Computed values

Formula, Space group, Case, Functional, Remark, Result
[Mo(OH)3(H2O)3] (solvent: water), -, "octahedral, quartet", B3LYP-D4/C-PCM with 12 explicit outer waters, -, mean molybdenum–oxygen distance for coordinated OH⁻ 2.080 Å; Mo–water bond distance (avg.) 2.219 Å; mean number of H-bonds donated by the solute to the outer waters 8.7; mean number of H-bonds accepted by the solute from the outer waters 6
second intermediate in the aqueous cleavage of the Si-O bond of Si(OH)3-OHf(OH)3 (a cluster model of a silicate of Hf) by HF, -, "3 further explicit waters, etchant at 1 mol/L, associative path; at this point: adduct", B3LYP-D4/C-PCM, -, Si–O(leaving group) distance 1.803 Å; new Si–F bond length 1.722 Å; bond angle between the newly attached and departing groups 180 degrees
reaction Cu(dmap)2* → Cu(CH3N(CH3)CH2CH(CH2)O)(dmap)* + H* on Al-terminated θ-CuAl2(001) precovered with 1.6 dmap per nm², -, "1.83 nm² cell, dmap: 1-dimethylamino-2-propoxide", harmonic transition-state theory on r2SCAN+rVV10//rev-vdW-DF2, "the same calculation in rev-vdW-DF2 missed its lab check on clean surfaces' barriers; the layer rearranges into a higher form than its reference, and a lower one may exist; the surface itself rearranges; a lower path, on which other bonds change too, may exist; may be too fast, as any rise to the separated fragments isn't counted", base-10 logarithm of the forward reaction rate constant in s⁻¹ at 200 °C -8.4; base-10 logarithm of the forward reaction rate constant in s⁻¹ at 300 °C -4.7; base-10 logarithm of the forward reaction rate constant in s⁻¹ at 400 °C -2.1
free-standing (101) slab of polar orthorhombic (Pca21) HfO2 with 8 cation layers, -, "polar axis c, 1×2 cell, with 3 × (F⁻ added on the positive face and O replaced by F on the negative face) per 73 Å² cell", LDA on r2SCAN+rVV10 geometries, not checked against measurements; includes the effect of the field from its faces' net charge, "surface excess energy per unit area, averaged over the top and bottom surfaces and referenced to the crystal and free HF and H2O at 0 K 1.044 J/m^2; relative energy (references: monoclinic P21/c bulk, free HF and free H2O, 0 K) 345.0 meV per cation; total-energy change from the pristine slab per charge pair introduced at the surfaces, with HF as reactant and H2O as product (negative = exothermic) -3.521 eV"
reaction Co(Cp)* → Co(cyclo[CCHCHCHCH])* + H* on Si-terminated CoSi2(111), -, -, RPBE//rev-vdW-DF2, this method puts whole depositions too far uphill, reaction energy at infinite separation of the adsorbed species 0.61 eV
β-Si3N4(0001) with NH2 and NH coverages of 6.0 and 6.0 nm⁻², -, "etch step (*N)2(*NH)Sn(NH2) + HF(g) + H2O(g) → (*N)2(*NH)SnF + H2O(g) + NH3(g) (HF replacing NH2, with H2O as the proton's relay; Sn in place of the reacting Si atom), 1.50 nm² cell", transition-state theory on HSE06-D3(BJ)//r2SCAN+rVV10 with a CCSD(T) cluster correction, r2SCAN+rVV10 missed its lab check on barriers; the products lie above the transition state, "log10 of the rate constant of crossing the barrier in s⁻¹ (from an intermediate, 25 °C) 5.8; log10 of the rate constant of crossing the barrier in s⁻¹ (from an intermediate, 250 °C) 8.8; log10 of the rate constant of crossing the barrier in s⁻¹ (from an intermediate, 600 °C) 10.3"
monoclinic gallium oxide, -, interstitial gold atom, DD-RSH-CAM, this charge state isn't settled, "nearest-neighbour distance dNN of Au (neighbour: O), charge +4 1.90 Å; nearest-neighbour distance dNN of Au (neighbour: O), charge +3 1.92 Å; nearest-neighbour distance dNN of Au (neighbour: O), charge +1 1.96 Å"
Si DB backed by three N atoms near the interface of Si3N4 with the polar faces of GaN, -, "5.1 Å into the amorphous Si3N4 from interface 2, the N face, (000-1), of GaN against Si3N4, total charge 0, reaction: Si-H + HF → Si-F + H2", DFT (r2SCAN), one path at one site in one model; only H's modes are counted; not checked against measurements, "ZPE correction to Ea,fwd with ordinary hydrogen (protium) -0.126 eV; zero-point vibrational energy (ZPVE) correction to the forward barrier height, deuterium case -0.089 eV; ΔE_ZPE,rev (H) -0.092 eV; ZPVE correction to the reverse reaction barrier with D -0.065 eV; ZPE correction to the reaction energy (H) -0.034 eV; difference in zero-point energy between products and reactants, with deuterium -0.024 eV"
GaN(10-10)-supported Pt_3 cluster (bare support), -, "lowest form found, unreacted with the surface", rev-vdW-DF2, the same calculation in r2SCAN+rVV10 missed its lab check, per-atom dissociation energy of the supported cluster into isolated adatoms 0.48 eV; dissociation energy for loss of one atom as an isolated adatom 0.99 eV; ΔE per atom relative to bulk metal 1.39 eV
gaseous HfCl2I, -, name: dichloroiodohafnium, CCSD(T)//ωB97X-D3(BJ), "not checked against measurements; probably a little low, as the bonds to iodine come out too short", E(neutral) − E(anion) with both at the neutral equilibrium geometry 1.39 eV; VDE (anion) 1.53 eV
TiN, Fm-3m, "in biaxial tension in (111), equal strains in the plane, free along its normal", DFT (r2SCAN), -, frequency of the softest non-translational phonon mode in a small supercell under 6% biaxial strain (negative values denote imaginary modes) 2.88 THz; frequency of the softest non-translational phonon mode in a small supercell under 8% biaxial strain (negative values denote imaginary modes) 1.40 THz
Ni at the Ru(0001)/β-Si3N4(0001) coincidence interface, -, "one solute atom per 1.58 nm², matched at 25:3 surface cells, rotated by 30°, Si3N4 strained by 2.6% and 2.6%", DFT (r2SCAN), "not checked against measurements; an idealized interface, with no sites tried inside the Si3N4", "fracture-surface segregation energy of a solute in Ru, from a bulk substitutional site to the Ru fracture surface, negative if bound -0.50 eV"
amorphous indium zinc oxide with an atomic In:Zn ratio of 1:2, -, "H atom (neighbours Zn at 1.66 Å (which has 4 O), Zn at 1.78 Å (3 O); nearest O at 2.28 and 2.42 Å) at interstitial H (charge 0; as H on metal; nearest metals Zn at 1.7 Å, Zn at 1.8 Å, In at 2.8 Å, Zn at 2.9 Å and Zn at 3.3 Å)", DFT (r2SCAN), a learned potential made the glass; the structure isn't a minimum in HSE06; this form is never the stable one in HSE06, ¹H isotropic hyperfine coupling constant 516 MHz; ¹H A-tensor principal value (smallest by absolute value) 515 MHz; principal ¹H hyperfine coupling constant of intermediate magnitude 516 MHz; largest-magnitude eigenvalue of the ¹H hyperfine matrix 517 MHz
S substituting for Ni at the Σ5 (210)[001] symmetric tilt grain boundary in fluorite NiSi2, -, one solute atom per 1.30 nm², DFT (PBEsol), not checked against measurements; the cut leaves faces that lie above the crystal's plain ones, "effect of solute on work of separation, per solute atom, Rice-Wang (positive = cohesion-enhancing, negative = embrittling), ground-state solute site on either fracture surface -2.28 eV"
nickel replacing aluminum at a Σ5 (310)[001] symmetrical tilt boundary in CsCl-structured RuAl, -, 1.18 solute atoms per nm², r2SCAN + Landauer transport, this method missed its lab check on pure metals' clean boundaries; what a magnetic solute adds depends strongly on the functional; the functionals differ on the solute's moment; may not be converged, RA_↑ 5.01 fΩ m²; spin-down resistance-area product 4.89 fΩ m²
wurtzite Al0.67Sc0.33N with Ca on 8.33% of the cation sites and O on 8.33% of the anion sites, -, "stress-free, one quasi-random Al28Sc16Ca4N44O4 cell", r2SCAN+rVV10, -, "mean basal-plane Born effective charge of N (⊥ c) -2.78 e; mean Z*∥(N), parallel to c -2.88 e; mean basal-plane Born effective charge of O (⊥ c) -2.27 e; mean Z*∥(O), parallel to c -2.55 e"
SiH3Br* → SiH2Br* + H* on the Si-terminated (10-11) surface of hexagonal MoSi2, -, -, optB88-vdW//rev-vdW-DF2, the same calculation in rev-vdW-DF2 missed its lab check; the saddle is mainly another motion than the bond's breaking; further bonds break past the saddle, "activation energy from the adsorbed reactant 0.25 eV; transition-state level on the energy profile, with the gas-phase reactant as zero -0.22 eV"
gas-phase reaction CoHI → Co + HI, -, -, PBE0-D3(BJ), not checked against measurements; spin-orbit coupling is treated only roughly, reaction enthalpy ΔHr at T = 298 K 214.1 kJ mol⁻¹; entropy of reaction at 298 K and 1 bar 98 J/(mol K)
half-Heusler MgNiSb, F-43m, -, r2SCAN + SOC, not checked against measurements, "G/A (ballistic) across (001) 0.687 ×10¹⁵ S/m²; G/A (ballistic) across (110) 0.682 ×10¹⁵ S/m²; G/A (ballistic) across (111) 0.725 ×10¹⁵ S/m²; ballistic conductance per area, mean over all planes 0.699 ×10¹⁵ S/m²"
intermediate in the aqueous cleavage of the Si-C bond of Si(OSiH3)(OH)2-CH3 (a cluster model of a low-k organosilicate) by HF, -, "3 further explicit waters, etchant at 1 mol/L, associative path; at this point: adduct", ωB97M-V/SMD//B3LYP-D4, -, WBI of the Si–C bond to the leaving group 0.78; intrinsic atomic orbital partial charge on the central silicon atom 1.84 e; intrinsic atomic orbital (IAO) charge of the departing carbon -0.93 e; Si-F Wiberg bond order (new bond) 0.52
silicon (100) surface in the 2×1 reconstruction with one chlorine atom bonded to each dimer atom, -, "N atom (in C8H24N4Zr; bonded to 2 C and Zr; one of 3 alike) of reacted Zr(NMe2)4 (split into C6H18ClN3Zr (with Cl from the slab, with no bond to the surface) and C2H6N (on Si)), coverage 0.85 per nm²", PBEsol ΔSCF on r2SCAN+rVV10 geometries, not checked against measurements; other products may be lower, N 1s BE shift vs. N bonded to 2 C and Zr in TDMAZ vapor 0.12 eV
wurtzite Al0.75Sc0.25N with 8.33% La on the cation sublattice, -, "(0001) film at -3% biaxial strain, one quasi-random Al32Sc12La4N48 cell", r2SCAN+rVV10, not checked against measurements, cell parameter a 3.193 Å; unit-cell parameter c 5.241 Å
F-terminated α-cristobalite SiO2(101) (4.9 F nm⁻²), -, "etch step (*O)3SiF + COF2(g) → (*O)2SiF2 + *OCOF (COF2 breaking the Si-O back bond), 1.63 nm² cell", HSE06-D3(BJ)//r2SCAN+rVV10 with a CCSD(T) cluster correction, not checked against measurements, initial-state adsorption energy Ead (negative for binding) -0.24 eV; reaction energy from separated reactants to product 0.28 eV
gas-phase dissociation WF5(NEtMe)⁻ → WF4(NEtMe)⁻ + F, -, -, ωB97M-V//ωB97X-D3(BJ), not checked against measurements, dissociation energy (T = 0 K) 5.54 eV